compound	case	theory	remark	segregation energy relative to a substitutional site in bulk Rh (negative = favorable segregation) [eV]
Sn solute atom at the [001] symmetric tilt Σ5 (210) grain boundary in face-centred cubic Rh	solute swapped for a Rh atom 2.8 Å from the plane of the boundary, one per 0.81 nm² of boundary area	r²SCAN	this method missed its lab check	-0.16